{"formula": "Ta in place of Ti at the (113) twin boundary in C54-phase TiSi2", "case": "1.4 solute atoms per nm², with a the shortest axis and c the longest", "xc": "RPBE", "remark": "not checked against measurements; the solute's site lies off the boundary plane", "segregation energy relative to the equivalent site in bulk TiSi2 (negative if bound), most stable site [eV]": 0.11}